First-principles data

According to PBEsol, Pb2Cd2SeSTe2 (#6) has a Voigt–Reuss–Hill shear modulus of 20.10 GPa, a VRH Young's modulus of 53.47 GPa, a ν (Hill average) of 0.330, a polycrystalline longitudinal elastic wave velocity v_l of 3.199 km/s, a transverse sound velocity v_t of the polycrystalline aggregate of 1.612 km/s and a Debye temperature (elastic) of 179.4 K.